Crystal; Symmetry; Case; Method; Remark; Result
Hf1 N4 Zr3; P3̄m1, no. 164; P-3m1 order with 25% unlike pairs; PET-OMAD-S (machine-learned potential); -; "shear modulus (VRH average) 147.2 GPa; Hill Young's modulus EH 364.0 GPa; Γ-point frequency of the computational cell's topmost phonon branch 633.8 cm^-1; total energy with respect to the P6̄m2-ordered phase 0.029 meV/atom"
Ba1 O6 Sn1 Sr1 Ti1; F4̄3m, no. 216; -; DFT (PBEsol); doubtful; CBM effective mass 3.04 m_0